Within RPBE + transition-state theory with a kT/h prefactor, regular network Ga-O bond near the interface of a-InGaZnO₄ with an a-Al₂O₃ overlayer (2.3 Å into the amorphous InGaZnO4 from interface 1, total charge 0, reaction: among the atoms of Ga-O + H2, a step that breaks Ga-O, In-O, In-O, In-O, Zn-O, Zn-O, Zn-O, O-Al and H-H and forms In-O, In-O, Zn-O, Zn-H, Zn-O, O-H and O-Al) (remark: one path at one site in one model; a more direct path may be much lower; may include a change elsewhere in the stack; not checked against measurements) is found to have a log10 of the forward rate constant (s⁻¹) from the ZPE-corrected barrier at 125 °C of 0.2 and a log10 of the forward rate constant (s⁻¹) from the ZPE-corrected barrier at 400 °C of 5.6.

Within PBEsol on HSE06 geometries, the As_N–Vac_Ga pair in GaN (charge -2, spin 1/2, about Cs symmetry, nucleus: As with 3 Ga at 2.36 to 2.37 Å, part of the defect and with the most spin) (remark: the isotropic part lacks core polarization; in a test radical the isotropic part was over 25% off the all-electron value) is found to have an A_iso(⁷⁵As) of 1707 MHz and a ⁷⁵As anisotropic hyperfine constant b (A∥ = a + 2b) of 85.4 MHz.

An O atom (in C6H17HfN2O2; bonded to H, O and Hf; donating an H bond to O) of the adsorbed product of the step O-Hf(NEtMe)3* + H2O2 → O-Hf(NEtMe)2(OOH)* + HNEtMe (earlier: Hf(NEtMe)4 binds at O-H and loses NEtMe as HNEtMe) on α-cristobalite SiO₂(101) slab with single (Q3) silanols at a coverage of 4.9 nm⁻² (adsorbed at an areal density of 0.61/nm²) was studied in r²SCAN on r²SCAN+rVV10 geometries (remark: the product may have lower forms; less sure, as electrons probably drifted into a level that the hole pulls down), where its Bader charge of O with the core hole (hole charge included) equals -0.69 e and its adsorbate's uptake of Bader electrons in response to core ionisation (overstates the charge transfer) equals 0.14.

NO* + * → N* + O* on Mo(110), with * a surface site was studied in harmonic transition-state theory on RPBE//rev-vdW-DF2 (remark: no saddle was found on the path), where its log₁₀ of the forward rate constant kf (s⁻¹) at 200 °C equals 13.0, its log₁₀ of the forward rate constant kf (s⁻¹) at 300 °C equals 13.1, its log₁₀ of the forward rate constant kf (s⁻¹) at 400 °C equals 13.1 and its 300 °C reverse rate constant per site at unit coverages, log10(k/s⁻¹) equals -14.2.

thermal ALD of Ir on Ir(211) from Ir(MeCp)(cod), then O2, then H2 (doses: 10 Pa for 2 s then 100 Pa for 10 s then 100 Pa for 10 s, with 5 s purges, cod: 1,5-cyclooctadiene) was studied in a mean-field microkinetic model on rev-vdW-DF2 (worse than guessing on published processes) (remark: this model missed its lab check; every site acts as a step edge in the model; the precursor already loosens a ligand as it lands; the model has no sink for the precursor's carbon, so any that stays limits growth; no sign that the precursor is stable; rests on which adsorbates are assumed to crowd each other; the precursor may go on decomposing, so the real window may end far lower; the film may be impure; by-products leave only because the model's crowding weakens their binding; near this end, the outcome rests on a by-product's vapour pressure, which is very unsure; near this end, etching may be this functional's error), where its maximum ALD window temperature in a 50–400 °C scan equals 350 °C.

An O atom (bonded to 3 In and 1 Ga at 1.93 to 2.31 Å) in amorphous 3:1:2 indium-gallium-zinc oxide (defect-free, melt-quenched sample 5) was studied in LAK on r²SCAN geometries (remark: such values missed their lab check; a learned potential made the glass), where its nuclear quadrupole coupling constant C_Q of ¹⁷O equals -2.49 MHz.

Within transition-state theory on rev-vdW-DF2//r²SCAN+rVV10, the reaction N-H* + MoCl5 → N-MoCl4* + HCl at a full inhibitor layer of trichloro(propyl)silane (bound by Si(nPr)Cl3 + H* → SiC3H7Cl2* + HCl; 2.6 per nm²) on a-Si₃N₄ surface bearing 4.3 NH₂ groups and 4.3 NH groups per nm² (cell footprint 1.16 nm², gas pressure set to 10 Pa) (remark: not checked against measurements; from a constrained structure, not a true saddle; its edge-sharing tetrahedra may be unusually reactive; one patch of a glass that a learned potential made; the slab has a lower form; with estimated vibrations) is found to have a lg(r_net / s⁻¹) per site, competing pathways excluded, T = 250 °C of -14.6, a lg(r_net / s⁻¹) per site, competing pathways excluded, T = 400 °C of -11.8 and a lg(r_net / s⁻¹) per site, competing pathways excluded, T = 550 °C of -10.0.

Rh(CH3C(O)CHC(CH2)O)(acac)2 adsorbed on Rh(111) precovered with 15.9 Si per nm² (1.57 nm² cell, acac: acetylacetonate) was studied in optB88-vdW//rev-vdW-DF2 (remark: the same calculation in rev-vdW-DF2 missed its lab check on clean surfaces; it binds differently on the clean surface), where its change in adsorption energy relative to the clean surface (positive = weaker binding) equals 0.85 eV.

The reaction [C2H3O2]* + Hf(OiPr)4 → OiPr* + [C2H3O2]Hf(OiPr)3* (Hf(OiPr)4 = tetraisopropoxohafnium) at a full inhibitor layer of acetic acid (bound by AcOH → C2H3O2* + ½ H2; 7.4 per nm²), less one molecule per cell, on bare W(110) (1.48 nm² cell, gas at 10 Pa) was studied in transition-state theory on rev-vdW-DF2//r²SCAN+rVV10 (remark: not checked against measurements; from a constrained structure, not a true saddle; the final products' energy is unknown; with estimated vibrations), where its lg(r_net / s⁻¹) per site, competing pathways excluded, T = 150 °C equals -54.6, its lg(r_net / s⁻¹) per site, competing pathways excluded, T = 250 °C equals -45.3 and its lg(r_net / s⁻¹) per site, competing pathways excluded, T = 350 °C equals -38.9.

Within scalar-relativistic MP2, an isolated pair of neutral Ba and Re atoms (lowest electronic state found, relative to the separate atoms) (remark: not checked against measurements; lacks spin-orbit coupling, which matters here) is found to have an interatomic potential at 1.2 Å of 132.1 eV, an interatomic potential at 1.3 Å of 84.81 eV, an interatomic potential at 1.4 Å of 54.16 eV, an interatomic potential at 1.5 Å of 33.88 eV, an interatomic potential at 1.6 Å of 20.60 eV and an interatomic potential at 2 Å of 1.635 eV.

Within LAK ΔSCF on r²SCAN geometries, an O atom (of a hydroxyl; neighbours Ga at 1.98 Å (which has 5 O), In at 2.14 Å (6 O); H at 0.988 Å; 0.99 Å from the defect) at interstitial H (charge -1; as a hydroxyl; nearest metals Ga at 2.5 Å, In at 2.6 Å, Zn at 2.8 Å, Zn at 2.9 Å and In at 3.1 Å) in a-InGaZnO₄ (remark: a learned potential made the glass; it may ionize in a larger cell; metals trap two of the electrons, and in HSE06 such forms are almost never as stable as charge +1; without the cell's charged background, about 0.2 eV higher per unit of positive charge) is found to have an O 1s chemical shift in binding energy, referenced to the average of all O sites in the defect-free film of 0.89 eV.

a regular Al-O bond near the interface of Al2O3 on Ga-terminated GaAs(001) (1.2 Å into the amorphous Al2O3 from interface 1, the upper cation-terminated (001) face of GaAs against Al2O3, total charge 0, reaction: Al-O + HF → Al-F + H-O) was studied in r²SCAN+rVV10 (remark: one path at one site in one model; the bonds that change differ from those named; may include a change elsewhere in the stack; not checked against measurements), where its apparent reaction barrier measured from the isolated neutral site and gaseous HF equals 0.44 eV and its final-state energy relative to the isolated neutral site and gas-phase HF equals -1.11 eV.

Within harmonic transition-state theory on optB88-vdW//rev-vdW-DF2, the reaction of adsorbed NH₃ with adsorbed O to form adsorbed NH₂ and adsorbed OH on the Si-terminated (101̄2) facet of NbSi₂ (remark: the same calculation in rev-vdW-DF2 missed its lab check on barriers; the barrier may be too low, as DFT didn't follow the whole path) is found to have a 300 °C reverse rate constant per site at unit coverages, log10(k/s⁻¹) of 6.2.

Within r²SCAN with semicore states, an In atom (bonded to 6 O at 2.04 to 2.41 Å) in amorphous In2O3 (defect-free, quenched sample 1) (remark: such values missed their lab check, which had only other elements; a learned potential made the glass) is found to have a nuclear quadrupole interaction constant C_Q(¹¹⁵In) of -290 MHz.

The point defect Mn_Ga in beta-Ga₂O₃ (C2/m) (charge 0, spin 2, on the Ga site with 6 O at a mean 2.00 Å, about C1 symmetry, nucleus: Mn with 6 O at 1.92 to 2.21 Å, part of the defect and with the most spin) was studied in DD-PBE0 on HSE06 geometries (remark: not checked against measurements), where its e²Qq/h (⁵⁵Mn) equals -61.0 MHz.

the gas-phase reaction Si(CH2SiMe3)Cl3 → SiCl3 + CH2SiMe3 was studied in CCSD(T)//PBE0-D3(BJ), where its BDE at 298 K equals 397.4 kJ/mol.